Within DFT-r2SCAN, MgTiAg4 [Cmmm] is found to have a minimum optical phonon frequency ω_min at the Γ point (imaginary modes negative) of 26.58 1/cm.